Simulation summary

CHGNet 0.3.0 (machine-learned potential) gives InBiFe$_2$O$_6$ (R3) (remark: without LO-TO splitting) a highest-frequency Γ mode without LO–TO splitting of 544 cm-1.